Calculated properties

crystal & symmetry & theory & result \\
\hline
Ni2IrSn4 & R-3m & r²SCAN & number of electrons in occupied 5p states per Sn atom 2.6; Sn 5p-band center vs. E_F (occupied states) -3.66 eV \\
monoclinic C24H8O6 & P21/c & r²SCAN+rVV10 & number of electrons in occupied 2p states per C atom 2.5; normalized first moment of the occupied C 2p projected density of states about the VBM -5.34 eV; number of electrons in occupied 1s states per H atom 0.7; normalized first moment of the occupied H 1s projected density of states about the VBM -5.97 eV; number of electrons in occupied 2p states per O atom 4.3; normalized first moment of the occupied O 2p projected density of states about the VBM -4.19 eV \\
trigonal BaTiTeO6 & P-31c & r²SCAN & number of electrons in occupied 5p states per Ba atom 5.9; normalized first moment of the occupied Ba 5p projected density of states about the VBM -9.73 eV; number of electrons in occupied 3d states per Ti atom 1.9; normalized first moment of the occupied Ti 3d projected density of states about the VBM -2.55 eV; number of electrons in occupied 5s states per Te atom 0.7; normalized first moment of the occupied Te 5s projected density of states about the VBM -8.47 eV \\
orthorhombic Tl2NiO4 & Ima2 & r²SCAN+U & number of electrons in occupied 2p states per O atom 5.0; normalized first moment of the occupied O 2p projected density of states about the VBM -2.42 eV \\
Pd3Te4 & R-3m & r²SCAN+rVV10 & number of electrons in occupied 4d states per Pd atom 9.2; Pd 4d-band center vs. E_F (occupied states) -3.44 eV; number of electrons in occupied 5s states per Te atom 1.9; Te 5s-band center vs. E_F (occupied states) -11.60 eV; number of electrons in occupied 5p states per Te atom 4.1; Te 5p-band center vs. E_F (occupied states) -3.39 eV \\
tetragonal Ti3CoRh2 & P4/mmm & r²SCAN & number of electrons in occupied 3d states per Ti atom 2.8; Ti 3d-band center vs. E_F (occupied states) -2.62 eV; number of electrons in occupied 3d states per Co atom 7.7; Co 3d-band center vs. E_F (occupied states) -2.77 eV; number of electrons in occupied 4d states per Rh atom 8.3; Rh 4d-band center vs. E_F (occupied states) -3.69 eV \\
tetragonal Y2AgAu4Ga3 & P-4m2 & r²SCAN & number of electrons in occupied 4s states per Ga atom 1.3; Ga 4s-band center vs. E_F (occupied states) -6.85 eV; number of electrons in occupied 4p states per Ga atom 2.6; Ga 4p-band center vs. E_F (occupied states) -3.32 eV \\
tetragonal CdZnSn2Sb4 & I-4 & r²SCAN+rVV10 & number of electrons in occupied 5p states per Sn atom 2.4; number of electrons in occupied 5s states per Sb atom 1.7; normalized first moment of the occupied Sb 5s projected density of states about the VBM -9.45 eV; number of electrons in occupied 5p states per Sb atom 3.8; normalized first moment of the occupied Sb 5p projected density of states about the VBM -2.63 eV \\
monoclinic Ba2GaBiP & P21/m & r²SCAN+rVV10 & number of electrons in occupied 5p states per Ba atom 6.0; Ba 5p-band center vs. E_F (occupied states) -13.91 eV; number of electrons in occupied 4s states per Ga atom 1.3; Ga 4s-band center vs. E_F (occupied states) -6.85 eV; number of electrons in occupied 4p states per Ga atom 2.4; number of electrons in occupied 6s states per Bi atom 1.7 \\
Ca4Mn3RuSi4 & P-4m2 & r²SCAN & number of electrons in occupied 3d states per Mn atom 5.6; Mn 3d-band center vs. E_F (occupied states) -3.19 eV; number of electrons in occupied 4d states per Ru atom 7.7; Ru 4d-band center vs. E_F (occupied states) -2.54 eV; number of electrons in occupied 3p states per Si atom 3.8; Si 3p-band center vs. E_F (occupied states) -2.68 eV \\
tetragonal La7Co4InGe12 & P4/m & r²SCAN & number of electrons in occupied 5s states per In atom 1.1; In 5s-band center vs. E_F (occupied states) -5.46 eV; number of electrons in occupied 5p states per In atom 1.9; In 5p-band center vs. E_F (occupied states) -2.19 eV; number of electrons in occupied 4s states per Ge atom 1.4; Ge 4s-band center vs. E_F (occupied states) -8.38 eV \\
orthorhombic TbRhGe2 & Immm & r²SCAN & number of electrons in occupied 5d states per Tb atom 2.1; Tb 5d-band center vs. E_F (occupied states) -2.72 eV; number of electrons in occupied 4d states per Rh atom 8.4; Rh 4d-band center vs. E_F (occupied states) -2.92 eV; number of electrons in occupied 4s states per Ge atom 1.4; Ge 4s-band center vs. E_F (occupied states) -8.86 eV \\